With r2SCAN, we obtain for the polar Pca2₁ phase of Hf0.5Zr0.5O2 with 6.25 cat.% Y and 6.25 cat.% Ta ((001) film at -2% biaxial strain, one quasi-random Hf14Zr14Y2Ta2O64 cell, single domain, axis 1 the long one and 3 along the polarization as counted from fluorite) (remark: not checked against measurements) a d33,eff of a clamped film along the film normal of -1.79 pm/V.
Calculations on monoclinic (P21/c) ZrO2 with Ce on 6.25% of the cation sites (clamped to the polar phase's (001) plane at +1% biaxial strain, in its own lowest orientation, one quasi-random Zr30Ce2O64 cell) with LDA (remark: not checked against measurements) yield a min(a_pc, b_pc, c_pc) of 5.094 Å, an intermediate pseudo-cubic cell parameter of 5.217 Å and a longest pseudocubic lattice constant of 5.281 Å.
With ωB97M-V/SMD//B3LYP-D4, we obtain for Si-Br hydrolysis of Si(SiH3)3-Br by H2O (halogen-etched Si cluster model, aqueous) (3 further explicit waters, in pure water, associative path) (remark: this method missed its lab check; no saddle was found, so a constrained structure stands in for it) an electronic energy change from the separated reactants to the first transition state (forming the Si-O bond) of -17.9 kJ/mol.
Calculations on the dissociation of adsorbed RhCl(PF3) to adsorbed RhCl and PF3 on the Rh(111) surface with CO preadsorbed at a coverage of 4.0 nm⁻² (1.01 nm² cell) with harmonic transition-state theory on optB88-vdW//rev-vdW-DF2 (remark: the same calculation in rev-vdW-DF2 missed its lab check on clean surfaces' barriers) yield a base-10 logarithm of the forward reaction rate constant in s⁻¹ at 200 °C of 6.6, a base-10 logarithm of the forward reaction rate constant in s⁻¹ at 300 °C of 7.6, a base-10 logarithm of the forward reaction rate constant in s⁻¹ at 400 °C of 8.3 and a log10 of the backward rate constant in site⁻¹ s⁻¹ at 300 °C and unit coverages of 7.0.